First-principles data

Formula & Symmetry & Functional & Result \\
\hline
HPOF$_2$ & Pbca & r²SCAN+rVV10 & shortest H–P distance 1.38 Å; shortest P–O distance 1.46 Å; shortest P–F distance 1.55 Å \\
La2Rh5Zn2Bi & P4/mbm & r²SCAN & La 5d orbital occupancy per atom 2.3; centre of gravity of the occupied La 5d states with respect to the Fermi energy -2.79 eV; La 4f orbital occupancy per atom 0.3; centre of gravity of the occupied La 4f states with respect to the Fermi energy -1.78 eV; Rh 4d orbital occupancy per atom 8.5; centre of gravity of the occupied Rh 4d states with respect to the Fermi energy -2.04 eV \\
LaZrPt & P4/nmm & r²SCAN & G-modulus 25.4 GPa; elastic modulus 69.8 GPa; transverse contraction ratio 0.37; calculated density 9.07 g cm⁻³; B 91.2 GPa; elastic anisotropy index Aᵁ 0.96 \\
Ba$_4$SrBi$_3$O$_{12}$ & Im-3m & r²SCAN & intraband plasma frequency 1.83 eV; r.m.s. Fermi speed 3.95 ×10⁵ m/s; ρλ 59.6 ×10⁻¹⁶ Ω m² \\